* Ba₃RuFe₂S₉ (space group P3̄m1): hybrid DFT (HSE06) calculated bandgap 0.0 eV
* MgLa₂C₂ (space group I4/mmm): PBEsol+SOC D(E) averaged from about 0.2 eV below to about 0.2 eV above EF 0.812 states/eV per atom